- SnIn₄Se₈ (space group P4̄, tetragonal): r2SCAN+rVV10 net magnetic moment 0.00 μB/atom
- Zr₃N₄ (space group Cmcm, orthorhombic): r2SCAN net magnetic moment 0.00 μB/atom
- Ta₂Te (space group P4/nmm, tetragonal): r2SCAN+rVV10 net magnetic moment 0.00 μB/atom
- Ga₂Sc₂S (space group R3̄m, rhombohedral): r2SCAN net magnetic moment 0.00 μB/atom
- Zr2Be2Hg (space group P4/mbm): r2SCAN net magnetic moment 0.00 μB/atom
- (C₅H₅NBr)(BF₄) (space group C2/c, monoclinic): r2SCAN net magnetic moment 0.00 μB/atom
- K5Te3 (space group I4/m): r2SCAN+rVV10 net magnetic moment 0.00 μB/atom
- BiO2 (space group C2/c): r2SCAN+U+rVV10 net magnetic moment 0.00 μB/atom
- ZnCa₃Te₄ (space group P4̄3m, cubic): r2SCAN+rVV10 net magnetic moment 0.00 μB/atom
- delafossite GaCuO₂ (space group R3̄m, rhombohedral): r2SCAN+U net magnetic moment 0.00 μB/atom
- SrGeO₄H₂ (space group I4̄2d, tetragonal): r2SCAN net magnetic moment 0.00 μB/atom
- Cu₂Sr₃Si₃ (space group Amm2, orthorhombic): r2SCAN (remark: the magnetic order is undecided) net magnetic moment 0.06 μB/atom
- ZnMg₂As₂ (space group P3m1, trigonal): HSE06 net magnetic moment 0.00 μB/atom
- Ni₅ErB₂ (space group Immm, orthorhombic): r2SCAN (remark: 4f moments left out) net magnetic moment 0.00 μB/atom
- ZnMn₇N₂ (space group P4/mmm, tetragonal): r2SCAN net magnetic moment 1.15 μB/atom
- OsBa₃O₇ (space group P4/mbm, tetragonal): r2SCAN net magnetic moment 0.00 μB/atom